DFT results

Sn_2 cluster on the clean GaAs(110) surface, lowest form found, unreacted with the surface by r²SCAN+rVV10 (remark: this method missed its lab check) => binding energy per atom against isolated adatoms (positive if bound) 0.21 eV, energy to detach one atom as an isolated adatom 0.42 eV, binding energy per atom against free atoms (positive if bound) 2.87 eV
supported Zn_5 cluster on Mo(110) with a half-monolayer (2×1) adlayer of O in 3-fold hollows, lowest form found, unreacted with the surface by RPBE (remark: the same calculation in r2SCAN+rVV10 missed its lab check; a larger cell may hold a lower, longer shape; a cluster changed between flat and heaped in this method; the flat form isn't level) => binding energy per atom against isolated adatoms (positive if bound) 0.15 eV, energy per atom relative to the bulk metal 0.24 eV, binding energy per atom against free atoms (positive if bound) 0.50 eV, energy to split into adsorbed clusters of 3 and 2 atoms 0.03 eV
Bi4 cluster on Rh(111), lowest form found, unreacted with the surface by GGA-PBEsol (remark: the same calculation in r2SCAN+rVV10 missed its lab check; a larger cell may hold a lower, longer shape) => binding energy per atom against isolated adatoms (positive if bound) -0.02 eV, energy to detach one atom as an isolated adatom -0.09 eV, binding energy per atom against free atoms (positive if bound) 4.63 eV, energy to split into adsorbed clusters of 2 and 2 atoms -0.14 eV
2-atom tantalum cluster supported on β-Si3N4(10-10) bearing 4.5 NH2 and 4.5 NH per square nanometre, lowest form found, unreacted with the surface by GGA-PBEsol (remark: the same calculation in r2SCAN+rVV10 missed its lab check; may include a change of the surface itself; rests on an intact structure that is metastable against reacting with the surface) => binding energy per atom against isolated adatoms (positive if bound) 2.08 eV, energy to detach one atom as an isolated adatom 4.16 eV, energy per atom relative to the bulk metal 4.82 eV, binding energy per atom against free atoms (positive if bound) 4.11 eV
Zn_2 on O-terminated TiN(111), O filling every site of the next N layer, lowest form found, unreacted with the surface by RPBE (remark: the same calculation in r2SCAN+rVV10 missed its lab check; an idealized termination) => binding energy per atom against isolated adatoms (positive if bound) 0.02 eV, energy to detach one atom as an isolated adatom 0.03 eV, energy per atom relative to the bulk metal 0.71 eV, binding energy per atom against free atoms (positive if bound) 0.03 eV
Ni_4 cluster on the clean TiC(100) surface, lowest form found, unreacted with the surface by r²SCAN+rVV10 (remark: this method missed its lab check) => binding energy per atom against isolated adatoms (positive if bound) 0.69 eV, energy to detach one atom as an isolated adatom 1.39 eV, energy per atom relative to the bulk metal 0.90 eV, binding energy per atom against free atoms (positive if bound) 3.95 eV, energy to split into adsorbed clusters of 2 and 2 atoms 1.53 eV
Rh_5 cluster on the clean IrO2(110) surface, lowest form found, unreacted with the surface by r²SCAN+rVV10 (remark: this method missed its lab check; the thin slab distorts) => binding energy per atom against isolated adatoms (positive if bound) 0.82 eV, energy per atom relative to the bulk metal 1.01 eV, binding energy per atom against free atoms (positive if bound) 4.77 eV, energy to split into adsorbed clusters of 3 and 2 atoms 1.52 eV
supported Ag_3 cluster on W(110) with a half-monolayer (2×1) adlayer of O in 3-fold hollows, lowest form found, unreacted with the surface by r²SCAN+rVV10 (remark: this method missed its lab check) => binding energy per atom against isolated adatoms (positive if bound) 0.16 eV, energy to detach one atom as an isolated adatom 0.26 eV, energy per atom relative to the bulk metal 0.50 eV, binding energy per atom against free atoms (positive if bound) 2.67 eV